{"formula": "electron-induced dipolar dissociation of gaseous IrCl2(OH) into Cl⁻ and IrCl(OH)⁺", "xc": "ωB97M-V//ωB97X-D3(BJ)", "remark": "not checked against measurements; a ground state's spin is unsure; spin-contaminated", "thermochemical onset at 0 K [eV]": 8.53}
{"formula": "SrTiO3-based perovskite alloy with 1 La on the Sr sublattice and 1 Al on the Ti sublattice per 4 formula units", "case": "configuration: lowest energy found, film orientation: (001), biaxial strain: +3%, space group: P1, axes: pseudocubic with a ≤ b", "xc": "LDA", "remark": "not checked against measurements; for one orientation of the dopants", "lattice parameter a [Å]": 3.940, "lattice constant b [Å]": 3.940, "c-axis length [Å]": 3.751, "V/f.u. [Å3]": 58.24, "average bond angle at the anions bridging octahedra [deg]": 167.4}
{"formula": "CF3CN⁺ → CN⁺ + CF3 (gas phase)", "case": "parent molecule: trifluoroacetonitrile", "xc": "ωB97M-V//ωB97X-D3(BJ)", "remark": "not checked against measurements", "dissociation energy D_0 [eV]": 5.40}
{"formula": "amorphous SiOₓ with x = 1.75 (modelled as Si40O70)", "case": "reaction Si-Si + H2O → Si-OH + H-Si of one molecule with one Si-Si bond, at one 2.35 Å bond picked for a low product and as typical, with the attacked Si bonded to 3 O and 1 Si, and the leaving Si to 3 O and 1 Si at angles of 102°, 103° and 132° to the bond", "xc": "r2SCAN+rVV10", "remark": "the glass is a bond-switching model", "zero-point energy correction to the pre-reaction complex energy (relative to the free gas and the empty glass) [eV]": 0.08, "zero-point energy correction to the reaction energy (relative to the free gas and the empty glass) [eV]": 0.09}
{"formula": "interstitial H in amorphous Sn-Zn oxide (Sn:Zn = 1:2)", "case": "charge -1, with H bonded to Zn at 1.60 Å, Zn at 1.70 Å, and 2.36 Å from the nearest O", "xc": "r2SCAN", "remark": "a learned potential made the glass; this method's wavenumbers just missed their lab check", "wavenumber of the stiffest harmonic H mode [cm^-1]": 1808, "Bader charge of H [e]": -0.42}
{"formula": "a-SiO2 slab with 4.1 surface OH per nm²", "case": "reaction O-[C3H9Si]* + MoO2Cl2 → O-MoOCl2(O[C3H9Si])* at a full inhibitor layer of hexamethyldisilazane (bound by SiMe3(NHSiMe3) + H* → SiC3H9* + SiC3H11N; 2.8 per nm²), 10 Pa gas pressure, 1.45 nm² cell", "xc": "transition-state theory on rev-vdW-DF2//r2SCAN+rVV10", "remark": "not checked against measurements; one patch of a glass that a learned potential made; the slab has a lower form; with estimated vibrations", "log k (base 10, k in s⁻¹) for the surface reaction from the adsorbed state at 400 °C": 0.7}
{"formula": "Ta2N (ditantalum nitride)", "sg": "P-3m1", "case": "randomly distributed substitutional Mo on Ta sites, 5% of Ta sites, equivalent to 3.0 per 100 total lattice sites", "xc": "PBEsol", "density [g/cc]": 15.5, "(V − V_perfect)/V_perfect at equal number of lattice sites (uncertainty ≥ 0.5 pp) [%]": -0.4}
{"formula": "graphite(0001)", "case": "one impact of a neutral 42 eV Ar atom, incident along the normal, aimed at a point 0.1 Å from the middle of the widest gap between the top atoms, on a line that passes 1.32 Å from C at the top and 1.36 Å from C at the top, slab at 0 K, depths below the host's highest atom, negative above it", "xc": "r2SCAN molecular dynamics", "remark": "the total energy wasn't well conserved; one trajectory, not a mean", "projectile kinetic energy at 57.5 fs [eV]": 1.95, "projectile kinetic energy at 73.4 fs [eV]": 3.93, "projectile kinetic energy at 88.4 fs [eV]": 5.09, "projectile kinetic energy at 101.1 fs [eV]": 5.34}
{"formula": "interstitial C at the Σ11 (113)[1-10] symmetric tilt grain boundary in L12 Al3Sc", "case": "one impurity atom per 1.11 nm²", "xc": "RPBE", "remark": "not checked against measurements", "segregation energy at the most stable site, relative to an interstitial site in bulk Al3Sc (negative = favourable) [eV]": -0.37}
{"formula": "an isolated pair of neutral Ca and Cr atoms", "case": "lowest electronic state found, relative to the separate atoms", "xc": "scalar-relativistic MP2", "remark": "not checked against measurements", "V(r = 0.6 Å) [eV]": 537.3, "V(r = 0.7 Å) [eV]": 294.9, "V(r = 0.8 Å) [eV]": 170.4, "V(r = 0.9 Å) [eV]": 107.8, "V(r = 1 Å) [eV]": 69.79, "V(r = 1.1 Å) [eV]": 44.36}
{"formula": "gas-phase dissociative electron attachment e⁻ + AlMeCl → AlMe + Cl⁻", "xc": "B2GP-PLYP-D3(BJ)//ωB97X-D3(BJ)", "remark": "not checked against measurements", "thermochemical onset at 0 K [eV]": 0.11}
{"formula": "a-InGaO (In:Ga = 1:5)", "case": "O atom (bonded to 3 Ga; 3.87 Å from the defect) at an O vacancy (charge +2; the missing O was bonded to 3 Ga; nearest metals Ga at 2.1 Å, Ga at 2.6 Å, Ga at 2.7 Å, Ga at 3.1 Å and Ga at 3.4 Å)", "xc": "r2SCAN", "remark": "not checked against measurements; a learned potential made the glass; includes a lasting rearrangement of the glass; without the cell's charged background, about 0.2 eV higher per unit of positive charge; with the core hole its sign may differ", "initial-state ΔBE(O 1s) vs. the O mean in the defect-free film [eV]": 0.35, "initial-state ΔBE(O 1s) vs. the same atom without the defect [eV]": 0.48}